First-principles data

compound	functional	reaction energy of the hop [eV]	energy barrier for the hop [eV]
Pd hopping along Si⁰-Si¹⁺-CH2(for O) at a Si(111)/SiO2 interface, model A (entry 62: Si-Si 2.39 Å, Si-O-Si 147°) with charge -1	PET-MAD (a learned potential)	1.86	2.29
interfacial Ir diffusion step in Si(001)/SiO2 (model B, entry 20, path Si⁰→Si²⁺→O, r(Si-Si) = 2.36 Å, θ(Si-O-Si) = 142°, charge = +1)	PET-MAD (a learned potential)	3.11	3.13
Tl hopping along Si³⁺-O-Si⁴⁺ at a thick Si(001)/SiO2 interface, model C (across 30: Si-O-Si 167°)	PET-MAD (a learned potential)	1.09	1.10
gallium diffusion via Si⁰–Si²⁺–O in Si(001)/SiO2 interface model A (entry 34, d(Si–Si) = 2.38 Å, ∠Si–O–Si = 142°)	PET-MAD (a learned potential)	-2.50	0.0122
C migration along the Si⁰–Si³⁺–O path at the Si(110)/SiO2 interface (model A, entry 62, Si–Si = 2.34 Å, Si–O–Si = 150°)	PET-MAD (a learned potential)	4.21	4.34
B hopping along Si⁰-Si²⁺-O at a rough Si(001)/SiO2 interface (entry 3: Si-Si 2.34 Å, Si-O-Si 128°)	PET-MAD (a learned potential)	-1.70	0
Ga hopping along O-Y(for Si⁴⁺)-O at a Si(110)/SiO2 interface, model C (around 2: Si-O-Si 123° and 140°) at +4.2% strain	hybrid DFT (HSE06)	0.233	0.292
Se hopping along Si⁰-Si²⁺-O at a Si(001)/SiO2 interface, model B (entry 21: Si-Si 2.35 Å, Si-O-Si 142°) at -1.5% strain	PET-MAD (a learned potential)	2.47	3.51
S hopping along Si¹⁺-O-Si³⁺ at a Si(110)/SiO2 interface, model C (across 27: Si-O-Si 143°) at -7.0% strain	PET-MAD (a learned potential)	0.00208	0.462
Si⁰–Si²⁺–O migration pathway for phosphorus at the interface of (001)-oriented silicon with SiO2 (model B, entry 10: Si–Si = 2.33 Å, Si–O–Si = 137°)	PET-MAD (a learned potential)	0.178	0.915
O hopping along Si⁰-Ge(for Si²⁺)-CH2(for O) at a Si(001)/SiO2 interface, model A (entry 10: Si-Si 2.37 Å, Si-O-Si 138°)	PET-MAD (a learned potential)	1.32	3.61
silicon atom jump along Si(0)-Si(II)-O at the interface between Si(110) and SiO2 (model D, entry 40, with Si-Si distance 2.34 Å and Si-O-Si angle 140°) under an applied strain of +3.0%	PET-MAD (a learned potential)	0.373	0.548
O hopping along Si²⁺-BH(for O)-Si⁴⁺ at a thick Si(001)/SiO2 interface, model F (across 25: Si-O-Si 159°) at +2.5% strain	HSE06 (VASP, on a learned potential's structure)	-0.287	3.35
Sb migration along Si²⁺–Si³⁺–O at the Si(001)/SiO2 interface (model B, entry 6, Si–Si bond length 2.32 Å, Si–O–Si bond angle 137°)	PET-MAD (a learned potential)	0.950	0.95
Se migration along Ge-Si²⁺-O with Ge substituting for Si⁰ at the Si(001)/SiO2 interface under -1.5% strain (model B, entry 21, Si-Si bond length 2.35 Å, Si-O-Si angle 142°)	hybrid DFT (HSE06)	2.53	3.52
O hopping along O-Si⁴⁺-CH2(for O) at a Si(001)/SiO2 interface, model B (around 9: Si-O-Si 137° and 151°)	PET-MAD (a learned potential)	-3.71	0.712
As migration along the O-Si⁴⁺-O path at a rough Si(001)/SiO2 interface (around site 27, Si-O-Si angles 156° and 132°)	PET-MAD (a learned potential)	0.506	1.31
aluminum jump along the Si²⁺–O–Si⁴⁺ bridge (across 21, Si–O–Si angle of 150°) with germanium replacing its Si⁴⁺ at the model B Si(001)/SiO2 interface	r2SCAN (VASP, relaxed, arrangements: 3)	-0.765	0.484
gallium atom moving along the Se–Si⁴⁺–O linkage, with selenium in place of one oxygen atom, at the interface between Si(001) and SiO2 (around site 27 of model B, Si–O–Si bond angles of 153° and 144°)	PET-MAD (a learned potential)	0.832	1.14
single Ge hop across site 4 of non-crystalline SiO2 model G (Si⁴⁺-O-Si⁴⁺ pathway, Si-O-Si = 120°)	PET-MAD (a learned potential)	0.0757	0.788
Al jump along Si(0)–Si(II)–O at a rough interface between Si(001) and SiO2 (case 27, Si–Si distance 2.45 Å, Si–O–Si angle 142°)	PET-MAD (a learned potential)	-0.877	0.245
O hop in model A, entry 70 (Si(111)/SiO2 interface, path Si(0)-Si(+2)-SiH2 with SiH2 replacing O, r(Si-Si) = 2.31 Å, θ(Si-O-Si) = 148°)	PET-MAD (a learned potential)	-0.761	0.715
B hopping along Si¹⁺-Si¹⁺-CH2(for O) at a Si(110)/SiO2 interface, model A (entry 30: Si-Si 2.36 Å, Si-O-Si 143°) at -1.2% strain	PET-MAD (a learned potential)	0.362	0.551
Be hopping along Si⁰-Si²⁺-O at a Si(001)/SiO2 interface, model A (entry 12: Si-Si 2.33 Å, Si-O-Si 138°)	PET-MAD (a learned potential)	0.046	0.76